{"formula": "wurtzite CoO", "xc": "r²SCAN+U", "phonon mean free path at 50% cumulative lattice thermal conductivity at 300 K (BTE, r2SCAN+U) [nm]": 76.1, "r2SCAN+U BTE 4ph share of heat-carrying phonon scattering at T = 300 K [%]": 17.5}
{"formula": "NaLa4S5", "sg": "I4/m", "xc": "r²SCAN+U", "phonon mean free path at 50% cumulative lattice thermal conductivity at 300 K (BTE, r2SCAN+U) [nm]": 114.0, "r2SCAN+U BTE 4ph share of heat-carrying phonon scattering at T = 300 K [%]": 13.9, "relative increase in r²SCAN+U κph at T = 300 K with isotope scattering switched off [%]": 0.3}
{"formula": "FeVMoO₇", "sg": "P1̄, #2", "xc": "r²SCAN+U", "phonon mean free path at 50% cumulative lattice thermal conductivity at 300 K (BTE, r2SCAN+U) [nm]": 1.8, "r2SCAN+U BTE 4ph share of heat-carrying phonon scattering at T = 300 K [%]": 36.1, "relative increase in r²SCAN+U κph at T = 300 K with isotope scattering switched off [%]": 0.2}
{"formula": "Ca₂VO₃", "sg": "P3̄m1, #164", "xc": "r²SCAN+U", "phonon mean free path at 50% cumulative lattice thermal conductivity at 300 K (BTE, r2SCAN+U) [nm]": 33.6, "r2SCAN+U BTE 4ph share of heat-carrying phonon scattering at T = 300 K [%]": 6.5}
{"formula": "SrCaCu₂O₄", "sg": "P4/mmm, #123", "xc": "r²SCAN+U", "phonon mean free path at 50% cumulative lattice thermal conductivity at 300 K (BTE, r2SCAN+U) [nm]": 11.3, "r2SCAN+U BTE 4ph share of heat-carrying phonon scattering at T = 300 K [%]": 8.6, "normalised phonon thermal conductivity κph/κph,bulk at grain size d = 50 nm and T = 300 K (r2SCAN+U) [%]": 67.5}
{"formula": "magnesiochromite (MgCr₂O₄)", "xc": "r²SCAN+U", "phonon mean free path at 50% cumulative lattice thermal conductivity at 300 K (BTE, r2SCAN+U) [nm]": 249.6, "r2SCAN+U BTE 4ph share of heat-carrying phonon scattering at T = 300 K [%]": 3.2}
{"formula": "CaNiP₂O₇", "sg": "P1̄, #2", "xc": "r²SCAN+U", "phonon mean free path at 50% cumulative lattice thermal conductivity at 300 K (BTE, r2SCAN+U) [nm]": 5.1, "r2SCAN+U BTE 4ph share of heat-carrying phonon scattering at T = 300 K [%]": 14.6}
{"formula": "Sr₂Mn₂O₅", "sg": "Pbam, #55", "xc": "r²SCAN+U", "phonon mean free path at 50% cumulative lattice thermal conductivity at 300 K (BTE, r2SCAN+U) [nm]": 20.0, "r2SCAN+U BTE 4ph share of heat-carrying phonon scattering at T = 300 K [%]": 7.9}